DFT results

(11-20) Gd1 K1 S2 surface [R-3m], 8.1-Å-thick slab
functional: MACE-MPA-0 (machine-learned potential)
surface energy: 0.67 J m⁻²

Au1 Co1 In1 Ni5 [Immm]
functional: PBEsol+DMFT
largest paramagnetic-state d-shell local moment at long times: 1.596 Bohr magnetons
maximum equal-time d-shell moment: 1.861 Bohr magnetons

Nb1 Ni1 Ti1 [Ima2]
functional: PET-OMat-S (machine-learned potential)
volume: 15.2 Å3/atom

ScRh2Si [I4/mmm]
functional: HSE06
electronic density of states near the Fermi level (within about 0.4 eV): 0.218 states/eV per atom

In4 Ir1 La1 [Pmma]
functional: vdW-DF-C09
electronic density of states near the Fermi level (within about 0.4 eV): 0.423 states/eV per atom

Al2 As3 Ga8 N4 P3 [Pm]
functional: PBEsol
electronic density of states near the Fermi level (within about 0.4 eV): 0.094 states/eV per atom
energy of mixing ΔE_mix (reference states: Ga4AlN2P3 and Ga4AlN2As3, both in space group R3m): 4.269 meV per atom

Mo6 Ta1 [I4/mmm]
functional: SevenNet-0 (machine-learned potential)
C44: 22.21 GPa
Poisson's ratio (Hill): 0.431
longitudinal wave velocity of the polycrystalline aggregate: 4.656 km/s
S-wave velocity of the polycrystalline material: 1.619 km/s
elastic-constant Debye temperature TD: 216.0 K

Ga3 In2 N7 Sc2 [Cm]
functional: r2SCAN
CBM effective mass: 0.19 m₀

Al1 Y6 Zn5 [Cmmm]
functional: r2SCAN
unit-cell edge length a: 5.045 Å
unit cell dimension b: 15.16 Å
length of lattice vector c: 7.163 Å

Pt3Ag2Cu2 [P-1]
functional: HSEsol
electronic density of states near the Fermi level (within about 0.4 eV): 0.401 states/eV per atom

SrHOCl [P63mc], Te substituting for Cl, 1 in 8
functional: HSE06
calculated largest Eg near the Fermi energy: 3.862 eV
calculated HOMO-LUMO energy gap ΔEHL: 0.000 eV
net spin magnetic moment per cell: 1 Bohr magnetons
largest atomic spin magnetic moment: 0.589 Bohr magnetons

MgTb [Pm-3m]
functional: LDA+U
calculated E_gap: 0.00 eV